| Compound | Symmetry | Case | Functional | Remark | Result |
|---|---|---|---|---|---|
| BaTiSe3 | P63/mmc | -1% uniaxial strain along [0001] | rMS-RPBEl | - | energy relative to the unstrained cell 0.847 meV/atom; uniaxial stress, positive in tension -0.788 GPa |
| monoclinic Ag2CO3 | - | uniaxial strain ∥ [100]: +0.75% | PBEsol | - | energy relative to the unstrained cell 0.003 meV/atom; uniaxial stress, positive in tension 0.265 GPa |
| CaGa4O7 | C2/c | +1.5% shear strain between [100] and [010] | GFN1-xTB (tight binding) | - | energy relative to the unstrained cell 0.221 meV/atom; shear stress 0.358 GPa |
| Ba6SnO8 | Fm-3m, cubic | (001) biaxial strain, ε = +1.5% | HSE06 | doubtful: two programs disagree under PBEsol | energy relative to the unstrained cell 3.622 meV/atom |
| Hg4ZnSe4Te | Imm2, orthorhombic | (001) biaxial strain, ε = +2% | Stillinger-Weber (force field) | - | energy relative to the unstrained cell 4.172 meV/atom; mean in-plane stress, positive in tension 1.184 GPa |
| Ruddlesden–Popper Sr3V2O7 | - | uniaxial strain ∥ [100]: +2.4% | PBEsol | doubtful | energy relative to the unstrained cell 5.049 meV/atom; uniaxial stress, positive in tension 5.317 GPa |
| V2Ru3Ir3 | R-3m | +1.8% shear strain between [0001] and [11-20] | HSE06 | - | energy relative to the unstrained cell 2.004 meV/atom; shear stress 2.732 GPa |
| In2Ga5PSb6 | R3m, rhombohedral | uniaxial strain ∥ [0001]: +3.6% | CHGNet 0.3.0+D3(BJ) (machine-learned potential) | doubtful: it relaxed to a cell whose proportions differ from the given one's by over 8% | energy relative to the unstrained cell 3.494 meV/atom; uniaxial stress, positive in tension 1.003 GPa |
| V3Co | Pm-3n, cubic | under uniaxial strain of +3% in the [110] direction, other dimensions fixed | PBEsol | - | energy relative to the unstrained cell 12.32 meV/atom; uniaxial stress, positive in tension 10.52 GPa |
| Cs4ZnCdSb2H2 | Pm, monoclinic | uniaxial strain ∥ [001]: -1% | PBEsol | - | energy relative to the unstrained cell 0.161 meV/atom; uniaxial stress, positive in tension -0.118 GPa |
| CdI2-type HfSe2 | - | shear strain of +2.25% between the [11-20] and [1-100] directions | r²SCAN+D3(BJ) | - | energy relative to the unstrained cell 2.041 meV/atom; shear stress 1.159 GPa |
| Cs2CaMn2Te4 | C2/m, monoclinic | (010) biaxial strain, ε = +1.6% | PET-OMat-S (machine-learned potential) | - | energy relative to the unstrained cell 2.125 meV/atom; mean in-plane stress, positive in tension 0.537 GPa |
| Sc2In3AlN6 | P3m1, trigonal | (0001) biaxial strain, ε = +1.2% | PBEsol | - | energy relative to the unstrained cell 4.301 meV/atom; mean in-plane stress, positive in tension 5.235 GPa |
| C18H12N4 | P-1, triclinic | (001) biaxial strain, ε = +1.5% | rVV10 | - | energy relative to the unstrained cell 0.225 meV/atom; mean in-plane stress, positive in tension 0.207 GPa |
| Cd4SSe2Te | P-4m2, tetragonal | uniaxial strain ∥ [001]: -1% | PET-OMAD-S+D3(BJ) (machine-learned potential) | - | energy relative to the unstrained cell 0.193 meV/atom; uniaxial stress, positive in tension -0.217 GPa |
| CrInTe4 | P2/m, monoclinic | uniaxial strain ∥ [010]: -1.5% | HSE06 | doubtful | energy relative to the unstrained cell 1.855 meV/atom |